DFT results

1. Lu8Si5C (space group I-4): r2SCAN minimum optical phonon frequency ω_min at the Γ point (imaginary modes negative) 26.20 1/cm
2. NbNi2Si2 (space group I4/mmm): HISS volume 12.5 A^3/atom
3. PtSSe (space group P-3m1): LDA (remark: doubtful: it relaxed to a cell whose proportions differ from the given one's by over 8%) density of states within about 0.2 eV of the Fermi energy 0.219 states/eV per atom
4. VAu3 (space group P4/nmm): r2SCAN+SOC volume 16.4 A^3/atom
5. HfSiGe2O8 (space group P2/m): AM05 calculated bandgap energy 1.86 eV
6. Ca4Ga6O13 (space group I-43m), on the lattice of Ca4Al6O13: MACE-MPA-0 (machine-learned potential) minimum optical phonon frequency ω_min at the Γ point (imaginary modes negative) -54.04 1/cm
7. ordered MgS0.5Te0.5 (space group P3m1), +0.75% biaxial strain in the (0001) plane: HSE06 (remark: without LO-TO splitting) top zone-centre optical mode 344 1/cm
8. BaSnTeO6 (space group P-6c2): r2SCAN+D3(BJ)-ATM volume 15.8 A^3/atom
9. potassium calcium bromide (space group Cmcm): mBEEF formation energy from the elements -2.28 eV per atom
10. HfPd (space group Cmcm): r2SCAN+rVV10 volume 18.3 A^3/atom
11. ordered Mg0.6Cd0.4Se (space group I-4m2): PET-MAD-S 1.6 (machine-learned potential) (remark: without LO-TO splitting) top zone-centre optical mode 322 1/cm
12. Al4N3P (space group P-43m): AM05 volume 12.7 A^3/atom
13. CdSn2ZnO4 (space group Pm): r2SCAN me* 0.26 m₀
14. YScIn2N4 (space group I4/mmm), at 4 GPa: HSE06 minimum optical phonon frequency ω_min at the Γ point (imaginary modes negative) 131.2 1/cm
15. GdAgGa2Al (space group I-4m2): HSE06 volume 19.4 A^3/atom
16. Be2Zn2SeS3 (space group C2): PET-OMAD-S (machine-learned potential) incompressibility 80 GPa
17. Sn2SiC (space group P3m1), +1% uniaxial strain along [0001]: PBEsol calculated bandgap energy 0.00 eV
18. MgPb2Sn2Se5 (space group R3m): PET-OMat-S (machine-learned potential) arithmetic mean of the Voigt and Reuss shear moduli 22.61 GPa, Hill-averaged Young's modulus 58.57 GPa, elastic tensor component C11 70.88 GPa, elastic tensor component C12 29.83 GPa, elastic tensor component C13 38.70 GPa, elastic tensor component C33 73.93 GPa
19. InSeF (space group C2/m): rSCAN calculated smallest valence-to-conduction band gap at the same k-point 1.733 eV
20. CoNi3Te8 (space group R-3): r2SCAN volume 21.5 A^3/atom
21. SrMgNH (space group R3m): HSE06 mass density 3.442 g cm⁻³, average nearest-neighbour interatomic distance 2.374 angstrom, unit-cell parameter a 3.498 angstrom, c-axis lattice parameter 17.34 angstrom, average Mg-site bond length (6 nearest neighbors) 2.444 angstrom
22. Ti2Co (space group I4/mcm), on the lattice of Zr2Co: HSE06 minimum optical phonon frequency ω_min at the Γ point (imaginary modes negative) -35.02 1/cm
23. Lu2MoO6 (space group I-42m): PET-OMat-S (machine-learned potential) arithmetic mean of the Voigt and Reuss shear moduli 52.49 GPa, Hill-averaged Young's modulus 139.2 GPa, elastic tensor component C11 173.5 GPa, elastic tensor component C12 117.3 GPa, elastic tensor component C13 97.98 GPa, elastic tensor component C33 229.8 GPa
24. In3AlSbAs3 (space group Pmm2): evGW@r2SCAN calculated bandgap energy 0.73 eV
25. ZnBiP (space group I2_12_12_1): r2SCAN formation energy from the elements 0.02 eV per atom
26. La5NaS8 (space group I-4): TASK (remark: doubtful) harmonic average of the effective mass of holes over crystal directions 0.755 m₀
27. CaCrMnP2 (space group I-4m2), +3% biaxial strain in the (100) plane: r2SCAN (remark: doubtful) volume 17.3 A^3/atom
28. MoHgInF6 (space group P312): PBEsol (remark: doubtful: two programs disagree under PBEsol) volume 20.9 A^3/atom
29. MgLaCo2P2 (space group P-3m1): HSE06 (remark: without LO-TO splitting) top zone-centre optical mode 410 1/cm
30. ZnSc2Zr (space group P4/mmm): PBEsol direction-averaged ρλ 13.23 10⁻¹⁶ Ω m², in-plane ρ0 × λ (⊥ c) 11.74 10⁻¹⁶ Ω m², ρλ along the c-axis 17.76 10⁻¹⁶ Ω m², VRH Poisson's ratio 0.268, polycrystalline longitudinal elastic wave velocity vl 5.183 km s⁻¹, speed of sound (shear waves, polycrystal) 2.920 km s⁻¹
31. L12 AlCu3: HSE06 volume 12.5 A^3/atom
32. In2TeS (space group Pmn21), +2% uniaxial strain along [001], other dimensions held: r2SCAN minimum optical phonon frequency ω_min at the Γ point (imaginary modes negative) 35.88 1/cm, direction-averaged optical dielectric constant 9.776, static refractive index n(0) averaged over directions 3.127